Simulation summary

crystal; symmetry; system; theory; remark; result
ordered Ga0.5Al0.5Sb; Cm, monoclinic; +2.25% shear strain between [100] and [010]; r²SCAN; -; "average DOS within approximately ±0.2 eV of the Fermi level 0.364 states/eV per atom; average band velocity magnitude at EF 9.692 10⁵ m/s; E_strained − E_unstrained 2.070 meV atom⁻¹; shearing stress 1.208 GPa"
Ti4CN3; R-3m; -; GGA-PBE; -; average DOS within approximately ±0.2 eV of the Fermi level 0.379 states/eV per atom
ZrTiS4; I-4m2; -; MS2; doubtful; average DOS within approximately ±0.2 eV of the Fermi level 0.055 states/eV per atom
Ta2NbSe2Te4; Cm; +1.5% uniaxial strain along [001]; LDA; -; average DOS within approximately ±0.2 eV of the Fermi level 0.342 states/eV per atom
IrGe; Pnma; -; WC; -; average DOS within approximately ±0.2 eV of the Fermi level 0.542 states/eV per atom
CrFePtNi; P4mm, tetragonal; -; WC; -; "average DOS within approximately ±0.2 eV of the Fermi level 0.982 states/eV per atom; average band velocity magnitude at EF 2.696 10⁵ m/s; electron spin polarization in an energy window around EF -13.88 %; maximum site-projected spin moment 2.768 Bohr magnetons"
rammelsbergite (NiAs2); Pnnm; -; LDA (VWN); -; average DOS within approximately ±0.2 eV of the Fermi level 0.401 states/eV per atom
MoP; P-6m2; +1.6% uniaxial strain along [11-20], other dimensions held; GGA-PBE; -; "average DOS within approximately ±0.2 eV of the Fermi level 0.425 states/eV per atom; average band velocity magnitude at EF 5.809 10⁵ m/s; E_strained − E_unstrained 3.656 meV atom⁻¹; σ_uniaxial (tensile > 0) 5.140 GPa"
cubic CoZrF6; Fm-3m; +2% biaxial strain in the (110) plane; LDA; -; "average DOS within approximately ±0.2 eV of the Fermi level 0.935 states/eV per atom; electron spin polarization in an energy window around EF -100 %; maximum site-projected spin moment 2.685 Bohr magnetons"
Pd; Fm-3m; -; r²SCAN; -; "average DOS within approximately ±0.2 eV of the Fermi level 2.060 states/eV per atom; average band velocity magnitude at EF 2.927 10⁵ m/s"
MoAs; I4_1md, tetragonal; -; GGA-PBEsol; -; "average DOS within approximately ±0.2 eV of the Fermi level 0.707 states/eV per atom; average band velocity magnitude at EF 3.408 10⁵ m/s"
MnPtAgGe; F-43m, cubic; -; GGA-PBEsol; -; "average DOS within approximately ±0.2 eV of the Fermi level 0.368 states/eV per atom; average band velocity magnitude at EF 5.676 10⁵ m/s; electron spin polarization in an energy window around EF -1.43 %; maximum site-projected spin moment 3.668 Bohr magnetons"
Ti4CdAlC2; P-6m2, hexagonal; +1.6% biaxial strain in the (10-10) plane; GGA-PBEsol; -; "average DOS within approximately ±0.2 eV of the Fermi level 0.531 states/eV per atom; E_strained − E_unstrained 6.138 meV atom⁻¹; average in-plane stress (tensile positive) 4.413 GPa"
B2 RuAl; Pm-3m, cubic; +1% uniaxial strain along [111]; GGA-PBE; -; "average DOS within approximately ±0.2 eV of the Fermi level 0.818 states/eV per atom; average band velocity magnitude at EF 5.410 10⁵ m/s; E_strained − E_unstrained 1.233 meV atom⁻¹; σ_uniaxial (tensile > 0) 2.982 GPa"
SbNbBi2I2; P-6m2, hexagonal; -; PBE+D3(BJ); -; average DOS within approximately ±0.2 eV of the Fermi level 0.714 states/eV per atom
Na2AgBiSb2; P-4m2, tetragonal; -; GGA-PBE; doubtful; average DOS within approximately ±0.2 eV of the Fermi level 0.053 states/eV per atom
ordered Sn0.5Si0.125Ge0.375; P3m1, trigonal; -; GGA-PBE; -; average DOS within approximately ±0.2 eV of the Fermi level 0.035 states/eV per atom
TiSeTe; -; isolated sheet, on the lattice of MoSeTe; GGA-PBEsol; -; average DOS within approximately ±0.2 eV of the Fermi level 0.829 states/eV per atom
GaBAsSb; Pmm2, orthorhombic; on the lattice of InBAsSb; r²SCAN; -; "average DOS within approximately ±0.2 eV of the Fermi level 0.425 states/eV per atom; average band velocity magnitude at EF 6.593 10⁵ m/s"
HfTiCSi; R3m, rhombohedral; +1.5% biaxial strain in the (0001) plane; GGA-PBEsol; -; "average DOS within approximately ±0.2 eV of the Fermi level 0.431 states/eV per atom; average band velocity magnitude at EF 4.598 10⁵ m/s"
MoReS2Se2; P-6m2; +3.6% biaxial strain in the (0001) plane, other dimensions held; r²SCAN; -; average DOS within approximately ±0.2 eV of the Fermi level 0.617 states/eV per atom
Ni3Zn; Pm-3m, cubic; on the lattice of Ni3Si; LDA; -; "average DOS within approximately ±0.2 eV of the Fermi level 1.005 states/eV per atom; average band velocity magnitude at EF 2.539 10⁵ m/s; electron spin polarization in an energy window around EF -34.64 %; Voigt–Reuss–Hill shear modulus 90.05 GPa; isotropic Young's modulus in the Voigt–Reuss–Hill (VRH) scheme 244.2 GPa; C11 336.8 GPa"
IrPd3Si4; Pm, monoclinic; +3% uniaxial strain along [001]; r²SCAN; -; average DOS within approximately ±0.2 eV of the Fermi level 0.235 states/eV per atom
Sn; Pm-3m; -; LDA; doubtful; average DOS within approximately ±0.2 eV of the Fermi level 0.555 states/eV per atom
ordered Sn0.125Ge0.875; R3, rhombohedral; +3.6% biaxial strain in the (0001) plane, other dimensions held; GGA-PBE; -; "average DOS within approximately ±0.2 eV of the Fermi level 0.291 states/eV per atom; E_strained − E_unstrained 20.70 meV atom⁻¹; average in-plane stress (tensile positive) 3.696 GPa"
PbSnO2S; I4mm; -; r²SCAN; -; average DOS within approximately ±0.2 eV of the Fermi level 0.302 states/eV per atom
NbWGeSi3; Amm2, orthorhombic; -; GGA-PBEsol; -; average DOS within approximately ±0.2 eV of the Fermi level 0.265 states/eV per atom
ZrTiN; Pmn21; -; GGA-PBE; -; average DOS within approximately ±0.2 eV of the Fermi level 0.511 states/eV per atom
ZnSeCl; P2_1/m, monoclinic; -; r2SCAN+D3(BJ); doubtful; average DOS within approximately ±0.2 eV of the Fermi level 0.131 states/eV per atom
Ti2CSi; R-3m, rhombohedral; +1.6% biaxial strain in the (0001) plane; GGA-PBE; -; "average DOS within approximately ±0.2 eV of the Fermi level 0.479 states/eV per atom; average band velocity magnitude at EF 4.054 10⁵ m/s"
SnSi3C2Ge2; Amm2, orthorhombic; at 3 GPa; PBE+D3; -; average DOS within approximately ±0.2 eV of the Fermi level 0.200 states/eV per atom
TiTaNbN3; Imm2, orthorhombic; -0.5% uniaxial strain along [010]; r²SCAN; -; "average DOS within approximately ±0.2 eV of the Fermi level 0.375 states/eV per atom; E_strained − E_unstrained 0.498 meV atom⁻¹; σ_uniaxial (tensile > 0) -3.088 GPa"